Calculated properties

r2SCAN run on Nb at the Σ11 (113)[1-10] symmetric tilt grain boundary in bcc Mo, one solute atom per 0.99 nm² (remark: only its sign was checked against measurements) finished: Rice-Wang change in work of separation per solute atom, solute left in its as-cleaved position (negative if embrittling) = 0.48 eV, change in work of separation per area, solute retained at the site exposed by cleavage = 0.08 J/m²
r2SCAN run on oxygen at the Σ27 (115)[1-10] symmetric tilt boundary in face-centered cubic copper, one solute per 1.00 nm² of boundary area (remark: only its sign was checked against measurements) finished: free-surface minus interface segregation energy per solute atom (Rice-Wang, negative = embrittling), with the most stable site on either fracture surface = -1.51 eV, ΔW_sep (solute at its lowest-energy fracture-surface site) = -0.24 J/m²